DFT results

AlAsGa2P2 (C2221) was studied in HSE06 (remark: doubtful: it includes the strain energy of another functional's geometry), where its mixing energy relative to Ga2AlP3 and Ga2AlAs3 in the I-4m2 structure equals 7.977 meV/atom.